| Compound | Symmetry | Case | Method | Remark | Result |
|---|---|---|---|---|---|
| CsPdO<sub>6</sub>I | P312 | Cs<sub>i</sub><sup>0</sup>, 27-atom cell, from the pure elements | r2SCAN+rVV10 | doubtful: it includes the strain energy of another functional's geometry | E<sub>form</sub> -1.96 eV |
| Sc<sub>2</sub>Al<sub>3</sub>Si<sub>2</sub> | C2/m | - | r2SCAN+SOC | - | density of states within about 0.4 eV of the Fermi energy 0.292 states/eV per atom |
| (110)-oriented CaLa<sub>4</sub>Zn<sub>5</sub> surface | P4/mmm | 5.2 Å film | vdW-DF2 | - | density of states within about 0.2 eV of the Fermi energy 1.433 states/eV per atom |
| ScZrRuAg | P4mm | (110) surface, 6.7 Å film | vdW-DF3-opt1 | - | work function Φ 4.08 eV |
| AgHg<sub>3</sub>BiO<sub>6</sub> | R-3c | - | r²SCAN | - | V/N 16.2 A^3/atom |
| Pt<sub>4</sub>Cu<sub>3</sub>Al | C2/m | - | EAM (force field) | doubtful: it relaxed to a cell whose proportions differ from the given one's by over 8% | K<sub>0</sub> 193 GPa |
| thortveitite (Sc<sub>2</sub>Si<sub>2</sub>O<sub>7</sub>) | C2/m | H<sub>O</sub> (site 3 of 3), 1 in 21 | r²SCAN | - | a-axis length 6.607 angstrom; lattice parameter b 8.470 angstrom; unit cell dimension c 4.699 angstrom; mean dopant–nearest-neighbour distance 1.501 angstrom; relative change in volume per atom 1.196 % |
| MgMn2O4 | Fddd | Ti substituting for Mn, 1 in 8 | PBEsol+SOC | - | net magnetic moment of the simulation cell (spin only) 3.001 μB; highest spin magnetic moment among all atomic sites 4.211 μB; largest absolute orbital contribution to an atom's magnetic moment 0.003 μB |
| Mg2Si | Pnma | (010) surface, 10.4 Å film | GGA-PBEsol | - | density of states within about 0.2 eV of the Fermi energy 0.285 states/eV per atom |
| NaBa<sub>2</sub>O<sub>6</sub>I | Fm-3m | - | HSEsol | - | V/N 14.0 A^3/atom |
| BaP<sub>3</sub> | P2<sub>1</sub>/c | K<sub>Ba</sub>, 1 in 8 | r²SCAN | - | substitution energy E<sub>sub</sub> 2.32 eV |
| (100)-oriented AgNi<sub>2</sub>GaF<sub>8</sub> surface | Cmmm | 10.0 Å film | r²SCAN | - | E<sub>vac</sub> − E<sub>VBM</sub> 6.01 eV |
| CoAl<sub>2</sub>TeO<sub>8</sub> | Cmmm | - | PET-OMat-S (machine-learned potential) | - | V/N 9.7 A^3/atom |
| In4GaAs4Sb | Cm | (010) surface, 4.3 Å film | r2SCAN+D3(BJ)-ATM | - | surface energy γ 0.52 J/m² |
| Ru<sub>2</sub>CoAl<sub>3</sub> | P4/nmm | Ru<sub>Al</sub><sup>0</sup> (8-fold site), 24-atom cell, from the pure elements | LDA | doubtful: it includes the strain energy of another functional's geometry | E<sub>form</sub> 2.23 eV |
| Ru<sub>4</sub>Cu<sub>3</sub>O<sub>12</sub> | Im-3 | P<sub>O</sub>, 1 in 24 | GGA-PBEsol | - | density of states within about 0.4 eV of the Fermi energy 0.660 states/eV per atom |
| Mg<sub>3</sub>Sc<sub>4</sub>Rh | P4/mmm | V<sub>Sc</sub><sup>0</sup> (12-fold site), 32-atom cell, from the pure elements | MS0 | doubtful: it includes the strain energy of another functional's geometry | E<sub>form</sub> 1.38 eV |
| Ba<sub>2</sub>SrSeO<sub>6</sub> | Fm-3m | - | r2SCAN+D3(BJ) | - | computed largest spacing between adjacent energy levels near the Fermi level 3.400 eV; computed gap between the highest occupied and lowest unoccupied levels 3.400 eV |
| CuI | - | neutral I-on-Cu antisite in a sheet, 36-atom cell | HISS | doubtful: a label or description may not fit the structure that was computed | E<sub>vac</sub> − E<sub>VBM</sub> 6.01 eV |
| (110)-oriented Pd<sub>5</sub>Zn<sub>6</sub> surface | C2/m | 10.5 Å film | HISS | - | density of states within about 0.2 eV of the Fermi energy 0.257 states/eV per atom |
| RbAuS2 | P4/mbm | - | r²SCAN | - | conduction-band effective mass 0.66 m0 |
| Hf<sub>2</sub>Zr<sub>5</sub>TaN<sub>8</sub> | P1 | - | r2SCAN+D3(BJ)-ATM | - | density of states within about 0.4 eV of the Fermi energy 0.263 states/eV per atom |
| ordered In<sub>0.25</sub>Al<sub>0.625</sub>Ga<sub>0.125</sub>Sb<sub>0.25</sub>As<sub>0.75</sub> | Fmm2 | - | GGA-PBEsol | - | conduction-band effective mass 0.07 m0 |
| Ta<sub>4</sub>WC<sub>2</sub>N<sub>3</sub> | Cm | V<sub>Ta</sub><sup>0</sup> (next to 4 C and 2 N), 30-atom cell, from the pure elements | r2SCAN+SOC | doubtful: it includes the strain energy of another functional's geometry | E<sub>form</sub> 5.35 eV |
| Mg6Se2STe3 | P31m | - | r²SCAN | - | V/N 29.1 A^3/atom |
| MnFe<sub>3</sub>Co<sub>3</sub> | Fmm2 | - | GGA-PBEsol | - | a-axis length 2.761 angstrom; lattice parameter b 3.972 angstrom; unit cell dimension c 27.68 angstrom; ρ 8.734 g/cm^3; mean nearest-neighbour (NN) spacing 2.410 angstrom; mean nearest-neighbour (NN) distance of manganese for a coordination number of 8 2.415 angstrom |
| CdCN2 | R-3m | (10-10) surface, 6.1 Å film | LDA | - | conduction band minimum below the vacuum level 4.96 eV |
| (111)-oriented L12 NbRh<sub>3</sub> surface | - | 11.1 Å film | GGA-PBEsol | - | work function Φ 5.07 eV |
| (100)-oriented BaIrSnGe surface | P4/nmm | 8.4 Å film | LDA | - | work function Φ 2.66 eV |
| BaV<sub>3</sub>O<sub>8</sub> | P2<sub>1</sub>/m | - | PBEsol+DMFT | - | largest persistent d-electron local moment in the paramagnet 0.934 μB; instantaneous d-shell moment (maximum over sites) 1.596 μB |
| MgSc4C2S | P-6m2 | - | PET-OMat-S (machine-learned potential) | - | K<sub>0</sub> 72 GPa |
| (001)-oriented V<sub>3</sub>Ru surface | Cmcm | 6.3 Å film | r²SCAN | - | mean nearest-neighbour (NN) spacing 2.520 angstrom; film thickness measured between the outermost atomic centers 4.150 angstrom; shortest interatomic distance 2.506 angstrom |